Computed values

A free-standing 1.14 nm thick (001) film of TaP [I41md] (8 atomic layers thick, inequivalent surfaces, Ta-terminated top covered by an ordered oxygen overlayer at 9 atoms nm⁻², T = 300 K, current ∥ the more conductive in-plane ⟨100⟩ axis) was studied in DFT (r2SCAN) (remark: not checked against measurements; for the clean film: magnetic here, unlike the bulk, perhaps spuriously; for the clean film: functionals differ widely on its moments), where its ratio to the clean film's ballistic conductance (along the same crystal direction) equals 0.900.